fluorinated monoclinic HfO2(-111), with 18.3 F per nm², reaction Hf* + 4 F* + NMe3(g) → Hf vacancy + HfF4(NMe3)(g) at a top Hf atom (originally bonded to 6 F; already out on the surface, 6.3 Å from its lattice site), in a rebuilt form of the surface, 1.31 nm² cell
functional: rev-vdW-DF2//r2SCAN+rVV10
remark: not checked against measurements; the surface has many rebuilt forms, and lower ones may exist; the surface is metastable, as it has a lower form
ΔE_rxn per atom removed (overall reaction): 0.91 eV

LaCl₃(101̄0) surface, reaction La* + 3 Cl* + PEt3(g) → La vacancy + LaCl3(PEt3)(g) at a top La atom (originally bonded to 8 Cl), surface unit cell of 1.96 nm²
functional: RPBE//r2SCAN+rVV10
remark: not checked against measurements
ΔE_rxn per atom removed (overall reaction): 1.36 eV

(100) crystal plane of beta-phase ZrF₄, as a surface, reaction Zr* + 4 F* + 3 H2O(g) → Zr vacancy + ZrF(OH)3(g) + 3 HF(g) at a top Zr atom (originally bonded to 6 F), surface unit cell of 1.54 nm²
functional: rev-vdW-DF2//r2SCAN+rVV10
remark: r2SCAN+rVV10 missed its lab check on which materials etch
ΔE_rxn per atom removed (overall reaction): 4.21 eV